ordered CdS0.5Se0.5 [#166] by GGA-PBEsol (remark: doubtful) → average DOS within approximately ±0.2 eV of the Fermi level 0.126 states/eV per atom
Ni6Ge2P [P-62m], +2% biaxial strain in the (0001) plane by WC → average DOS within approximately ±0.2 eV of the Fermi level 0.217 states/eV per atom
MoReTe4, sheet, +1.6% uniaxial strain along a shortest lattice vector by LDA → average DOS within approximately ±0.2 eV of the Fermi level 0.369 states/eV per atom
ScHf5 intermetallic [#189] by LDA → average DOS within approximately ±0.2 eV of the Fermi level 0.687 states/eV per atom
Te [#221], started as C2/m by LDA (VWN) → average DOS within approximately ±0.2 eV of the Fermi level 0.601 states/eV per atom, average band velocity magnitude at E_F 15.37 10⁵ m/s
hafnium palladium hydride Hf2PdH2 [#139], +3% biaxial strain in the (001) plane by revTPSS → average DOS within approximately ±0.2 eV of the Fermi level 0.643 states/eV per atom
Ti2InC MAX phase, +0.75% uniaxial strain along [11-20] by GGA-PBE → average DOS within approximately ±0.2 eV of the Fermi level 0.309 states/eV per atom, E_strained − E_unstrained 0.697 meV per atom, axial stress under uniaxial loading (tensile positive) 1.956 GPa
NbWS2Se2 [#156] by GGA-PBE → average DOS within approximately ±0.2 eV of the Fermi level 0.459 states/eV per atom
titanium palladium germanide TiPdGe [#189] by GGA-PBE → average DOS within approximately ±0.2 eV of the Fermi level 0.502 states/eV per atom
ordered PdGe0.25Si0.75 [#6] by WC → average DOS within approximately ±0.2 eV of the Fermi level 0.237 states/eV per atom
cubic LaNiO3 by AM05 → average DOS within approximately ±0.2 eV of the Fermi level 0.476 states/eV per atom
MnFeNi6 intermetallic [#123], +0.5% biaxial strain in the (100) plane by LDA → average DOS within approximately ±0.2 eV of the Fermi level 0.714 states/eV per atom, DOS spin polarization near E_F -39.63 %, largest atomic spin magnetic moment 3.434 μ_B
GaB2N2Sb [Cm], at 8 GPa by rVV10 → average DOS within approximately ±0.2 eV of the Fermi level 0.260 states/eV per atom
ZrWGa6 intermetallic [#12], +2% biaxial strain in the (010) plane by GGA-PBE → average DOS within approximately ±0.2 eV of the Fermi level 0.333 states/eV per atom, E_strained − E_unstrained 7.933 meV per atom, mean in-plane stress (negative in compression) 3.786 GPa
ordered Cs0.5Rb0.5 [#123], -3.6% biaxial strain in the (001) plane by GGA-PBE → average DOS within approximately ±0.2 eV of the Fermi level 0.998 states/eV per atom, average band velocity magnitude at E_F 4.755 10⁵ m/s
L21 MnFe2Ge by GGA-PBEsol → average DOS within approximately ±0.2 eV of the Fermi level 1.017 states/eV per atom, average band velocity magnitude at E_F 1.359 10⁵ m/s, DOS spin polarization near E_F 94.50 %, largest atomic spin magnetic moment 2.532 μ_B, directionally averaged bare plasma frequency 2.644 eV, ⟨ρλ⟩ (orientational average) 12.67 10⁻¹⁶ Ω m²